Computed values

Task: estimate the r2SCAN+rVV10 result for tetragonal NaLiBeI4 [I-4, tetragonal].
Answer: bulk elastic modulus 13 GPa

Task: estimate the DFT (r2SCAN) result for tetragonal Ta2MoH2 [I-4m2, tetragonal].
Answer: formation enthalpy -0.1 eV/atom

Q: What does DFT (r2SCAN) give for rhombohedral Ca3Y5P4 [R-3m, rhombohedral]?
A: The highest zone-centre vibrational wavenumber excluding the longitudinal-optical (LO) shift is 322 1/cm, the lowest optic-mode frequency ω_opt,min is 38 1/cm and the in-phase vibration frequency of Ca and its periodic replicas is 82 1/cm.

Q: What does r2SCAN, of the electrons alone, at long wavelengths give for monoclinic CaO2 [C2/c, monoclinic]?
A: The refractive index (RI) is 1.786 and the double refraction is 0.197.
When CaO2 (tetragonal, I4/mmm) is measured, the refractive index is 1.895 (at 589 nm).